Computed values

- P4mm PbTiO3(210)/R-3m KLaS2(10-14) heterojunction: r2SCAN+rVV10 with HSE06 band edges valence offset (film less substrate) -0.239 eV, conduction offset (film less substrate) -0.827 eV
- P63/mmc MoS2(0001) on R-3m CdCN2(11-20): r2SCAN+rVV10 with HSE06 band edges valence offset (film less substrate) -0.409 eV, conduction offset (film less substrate) -2.56 eV
- F-43m GaSb(110) on I4/mmm Ca4P2O(001): r2SCAN+rVV10 with HSE06 band edges valence offset (film less substrate) 1.57 eV, conduction offset (film less substrate) 0.147 eV
- P4/nmm Bi2OS2(001)/Fd-3m Si(110) heterojunction, lattice match 4: r2SCAN+rVV10 with HSE06 band edges valence offset (film less substrate) -0.762 eV, conduction offset (film less substrate) -0.938 eV
- Fm-3m Na2Se(110)/Fddd InOF(011) heterojunction: r2SCAN+rVV10 with HSE06 band edges valence offset (film less substrate) 1.73 eV, conduction offset (film less substrate) 1.53 eV
- R-3m CaCN2(01-12) on P42/nmc HfO2(100), fit 2: r2SCAN+rVV10 with HSE06 band edges valence offset (film less substrate) 1.41 eV, conduction offset (film less substrate) -0.0403 eV
- Amm2 BaTiO3(100)/P63/mmc WSe2(0001) heterojunction, lattice match 2: r2SCAN+rVV10 with HSE06 band edges valence offset (film less substrate) -2.09 eV, conduction offset (film less substrate) 0.0136 eV
- P-3m1 Ge2Sb2Te5(0001)/Fm-3m PbF2(111) heterojunction: r2SCAN+rVV10 with HSE06 band edges valence offset (film less substrate) 2.97 eV, conduction offset (film less substrate) -2.13 eV